Calculations on potassium tetrathioarsenate (Pnma) with r²SCAN yield an electronic permittivity by r2SCAN of 3.63.
Calculations on AlSCl (Pca21) with r²SCAN yield an electronic permittivity by r2SCAN of 3.46.